GGA-PBEsol predicts that Cu3Au-type InNi$_{3}$ (sheared by +1.8% between the [110] and [001] axes) has a magnetization M of 0.2 μB per atom.
optB88-vdW predicts that F$_{5}$V (P4/n, no. 85) (remark: doubtful) has an electron band mass of 8.75 m_0.
PBEsol+DMFT gives Co$_{4}$FePt (F$\bar{4}$3m, no. 216) (using the NbCo$_{4}$Pt cell parameters) a long-time d-shell moment in the paramagnet (maximum over sites) of 2.670 Bohr magnetons and a largest instantaneous d-shell magnetic moment of 2.871 Bohr magnetons.
HSEsol predicts that CuGa$_{4}$Ir$_{3}$La$_{2}$ (P$\bar{4}$m2, no. 115) (-2% (110) biaxial strain) has a near-Fermi-level density of states (DOS, window half-width ≈ 0.2 eV) of 0.584 states/eV per atom and a mean biaxial stress (tension positive) of 0.063 GPa.
r2SCAN meta-GGA predicts that EuI$_{3}$O$_{9}$ (P2$_{1}$/c, no. 14) has a cell volume per atom of 15 Å^3/atom.
HSE06 hybrid DFT gives Mo$_{2}$Se$_{2}$Te$_{4}$Zr (P3m1, no. 156) (remark: doubtful: it includes the strain energy of another functional's geometry) a ΔE$_{f}$ of -0.7 eV atom⁻¹.
vdW-DF-C09 gives NiSiZr (P$\bar{6}$2m, no. 189) (using the ZrRuSi cell parameters) a near-Fermi-level density of states (DOS, window half-width ≈ 0.2 eV) of 0.514 states/eV per atom.
In experiments on unstrained SZn (2H, P63mc), the band gap is 3.91 eV (2 K, gap at Gamma). HSE06 hybrid DFT predicts that hexagonal SZn (-1.5% (11$\bar{2}$0) biaxial strain) has a calculated band gap E$_{g}$ of 3.5 eV.
PBEsol+DMFT gives Cu$_{6}$NiPt (P4/nmm, no. 129) a long-time d-shell moment in the paramagnet (maximum over sites) of 0.112 Bohr magnetons, a largest instantaneous d-shell magnetic moment of 0.962 Bohr magnetons and a quasiparticle mass renormalization of 1.207.
GGA-PBEsol predicts that NZr$_{6}$ (P$\bar{3}$1m, no. 162) (uniaxial [11$\bar{2}$0] strain of -0.5%) has a cell volume per atom of 20 Å^3/atom.
mBEEF predicts that BaO$_{12}$Sc$_{2}$Te$_{4}$ (P$\bar{1}$, no. 2) (-3.6% [100] uniaxial strain, lateral dimensions fixed) has a photon energy at which the absorption coefficient reaches 10 μm⁻¹ of 4.213 eV, a R(589 nm) of 11.92 %, an optical constant n at 589 nm of 2.055, an extinction coefficient at 589 nm of 0.000, an optical constant n at 193 nm of 2.290 and an extinction coefficient at 193 nm of 1.230.
r2SCAN meta-GGA predicts that CdPb$_{4}$Se$_{5}$ (I4/mmm, no. 139) has a hole conductivity effective mass (directional harmonic mean) of 0.243 m_0.